Computed values

Within DFT-HSE06, the O_{As}–Si_{Ga} center in zinc-blende gallium monoarsenide (#216) (charge +1, spin 1/2, about C1 symmetry, nucleus: As with 4 Ga at 2.44 to 2.45 Å, 2.45 Å from the atom with the most spin) (remark: this charge is never the stable one; the isotropic part lacks core polarization; in a test radical the isotropic part was over 25% off the all-electron value) is found to have a ⁷⁵As principal hyperfine coupling constant of smallest magnitude of 67.8 MHz, a ⁷⁵As A-tensor principal value (second largest in magnitude) of 72.3 MHz and a largest-magnitude principal value of the ⁷⁵As hyperfine tensor of 132 MHz.